rev-vdW-DF2 predicts that SiF<sub>2</sub>N(CH<sub>3</sub>)<sub>2</sub>(ads) → SiFN(CH<sub>3</sub>)<sub>2</sub>(ads) + F(ads) on Si-terminated tetragonal MoSi<sub>2</sub>(112) has a breaking Si-F bond distance at the TS of 1.98 Å, an absolute value of the transition-state imaginary frequency, frozen slab of 171 1/cm, a Bader charge on the adsorbate in the transition state (net) of -0.66 e and a ZPE(TS) − ZPE(reactant state) of -0.04 eV.
rev-vdW-DF2 predicts that the reaction SiF3N(CH3)2* → SiF2N(CH3)2* + F* on Si-terminated PtSi(011) (axes b < a < c) has a breaking Si-F bond distance at the TS of 1.67 Å, an absolute value of the transition-state imaginary frequency, frozen slab of 62 1/cm, a Bader charge on the adsorbate in the transition state (net) of -0.41 e and a ZPE(TS) − ZPE(reactant state) of -0.03 eV.